DFT results

compound; symmetry; method; remark; result
AgCsO2; #15; DFT (r2SCAN); doubtful; directional harmonic mean hole mass ⟨1/mh*⟩⁻¹ 2.858 mₑ
ordered AlAs0.5Sb0.5; #31; PBEsol+D3(BJ); -; directional harmonic mean hole mass ⟨1/mh*⟩⁻¹ 0.334 mₑ
MgSrCs2I2Br4; #139; DFT-PBEsol; -; directional harmonic mean hole mass ⟨1/mh*⟩⁻¹ 1.096 mₑ
Pb4Br4I3Cl; #8; DFT (LDA); doubtful; directional harmonic mean hole mass ⟨1/mh*⟩⁻¹ 1.727 mₑ
MgSbAs; #33; optPBE-vdW; -; "directional harmonic mean hole mass ⟨1/mh*⟩⁻¹ 0.525 mₑ; GH 14.36 GPa; Young's modulus E in the Hill approximation 38.03 GPa; largest normal-mode wavenumber at the simulation cell's Brillouin-zone center 292.4 1/cm; mixing energy relative to MgSb2 and MgAs2 in the Pna21 structure 7.210 meV per atom; ν (Hill average) 0.324"
YBO2S; #36; LMBJ; doubtful; directional harmonic mean hole mass ⟨1/mh*⟩⁻¹ 1.323 mₑ
Sr4N2HBr; R-3m; MS1; doubtful; directional harmonic mean hole mass ⟨1/mh*⟩⁻¹ 5.060 mₑ
LiZrIrGe; F-43m; mTASK; -; directional harmonic mean hole mass ⟨1/mh*⟩⁻¹ 0.599 mₑ